Calculated properties

Compound & Symmetry & Method & Energy of mixing from Cs2SrSn2S4 and Rb2SrSn2S4 in the C2/m structure [meV/atom] \\
\hline
CsRbSrSn2S4 & Cm & LDA & 2.312 \\